{"formula": "In2Ga2AlAs5", "sg": "R3m", "case": "neutral In-on-As antisite (next to 1 Al and 3 In), 40-atom cell, from the pure elements", "xc": "MACE-MPA-0 (machine-learned potential)", "formation energy [eV]": 1.97}
{"formula": "In3Se2S", "sg": "Cm", "case": "two-dimensional structure, 1 layer thick", "xc": "PET-OMat-S+D3(BJ) (machine-learned potential)", "cleavage energy [J/m²]": 0.31}
{"formula": "Sc2InN3", "sg": "P-3m1", "xc": "HSE06", "calculated band gap [eV]": 2.16}
{"formula": "Y2C2IBr", "sg": "Cm", "case": "sheet, 1 layer", "xc": "PBE+D3(BJ)", "formation energy [eV per atom]": -1.13}
{"formula": "MoSi4C5", "sg": "R3m", "xc": "LDA", "density of states within about 0.4 eV of the Fermi level [states/eV per atom]": 0.186}
{"formula": "boron nitride", "sg": "P-6m2", "case": "two-dimensional structure, 5 monolayers", "xc": "PBE", "ionization energy [eV]": 5.77}
{"formula": "HgCdZn2S4", "sg": "P3m1", "case": "Cu substituting for Zn (site 2 of 2), 1 in 8", "xc": "PBEsol", "substitution energy [eV]": 1.60}
{"formula": "Ti2VCN2", "sg": "P3m1", "case": "(11-20) slab, 5.9 Å thick film", "xc": "PBEsol", "work function [eV]": 3.76}
{"formula": "TiSnSe4", "sg": "P-3m1", "case": "neutral Ti vacancy (V(Ti)), cell size N_atoms = 24", "xc": "revTPSS", "density of states within about 0.4 eV of the Fermi level [states/eV per atom]": 0.304}
{"formula": "CuPt-ordered InGaSb2", "sg": "R3m", "case": "(11-20) slab, 6.8 Å thick film", "xc": "PBE+D3(BJ)", "calculated band gap [eV]": 0.19, "lab value": "bulk Ga0.5In0.5Sb (alloy, F-43m): band gap = 0.34 eV"}
{"formula": "B3 zinc oxide", "case": "(110) slab, 6.5 Å thick film", "xc": "HSE06@PBE", "electron affinity [eV]": 4.49, "lab value": "ZnO (P63mc): electron affinity = 4.3 eV (quoted as conduction band energy)"}
{"formula": "GaTe", "case": "Si substituting for Ga (site 2 of 3) in a sheet, 5.56% Si", "xc": "LDA", "work function [eV]": 3.69}
{"formula": "alpha-quartz germanium dioxide", "case": "neutral Ge vacancy (V(Ge)), cell size N_atoms = 27", "xc": "PBE", "net spin moment of the cell [μB]": 4, "largest spin moment on one atom [μB]": 0.829}
{"formula": "SnPtS4", "sg": "P2/m", "case": "two-dimensional structure, 1 layer thick", "xc": "LDA", "electron affinity [eV]": 4.92}
{"formula": "TiNi2AuZn2", "sg": "P4mm", "case": "(110) slab, 8.4 Å thick film", "xc": "revPBE", "surface energy [J/m²]": 1.57}
{"formula": "zinc-blende aluminum phosphide", "case": "Zn dopant on an Al site (Zn(Al)), substituted fraction x = 1/27", "xc": "PBE", "lattice constant a [Å]": 5.505, "mean distance from the doped site to its 4 nearest neighbours [Å]": 2.387, "change in volume per atom [%]": -0.055}